Q: What does r2SCAN ΔSCF give for an O atom (neighbours In at 2.03 Å (which has 5 O), In at 2.04 Å (5 O), In at 2.36 Å (6 O); 3.99 Å from the defect) at an O vacancy (charge 0; the missing O was bonded to 1 In, 1 Ga and 2 Zn; nearest metals In at 1.6 Å, Zn at 1.8 Å, Ga at 2.3 Å, Zn at 2.8 Å and Ga at 3.4 Å) in amorphous InGaZnO$_4$ generated with a cooling rate of 270 K/ps (remark: not checked against measurements; a learned potential made the glass)?
A: The XPS chemical shift ΔE$_b$ of the O 1s level relative to its mean in the defect-free film is -1.01 eV.